Calculated properties

## amorphous InGaZnO4, O atom (neighbours Ga at 1.86 Å (which has 4 O), Zn at 1.98 Å (4 O), Zn at 2.24 Å (4 O), In at 2.25 Å (5 O); 2.43 Å from the defect) at an O vacancy (charge +2; the missing O was bonded to 2 In, 1 Ga and 1 Zn; nearest metals Ga at 2.1 Å, In at 2.4 Å, Zn at 2.6 Å, In at 2.8 Å and Zn at 3.2 Å)
LAK with a full core hole on r2SCAN geometries results
remark: such values missed their lab check; a learned potential made the glass; includes a lasting rearrangement of the glass
O K-edge onset energy relative to that of the same atom in the defect-free cell: -0.05 eV
shift of the intensity-weighted mean energy of the O K-edge absorption vs. the same atom with the defect absent: -0.31 eV